According to PBEsol+U, the HoTiGe(001) surface (P4/nmm) (t_film = 7.6 Å) has a vacuum work function of 2.83 eV.

According to r²SCAN+D3(BJ), a neutral missing sulfur atom (V_S) (site 3 of 5) in Hf₄TiS₁₀ (P-3m1) (45 atoms per supercell) has a mean radial shift ⟨Δr⟩ of the defect's first neighbours (negative if inward) of 0.306 angstrom and a maximum atomic displacement in the host lattice of 0.324 angstrom.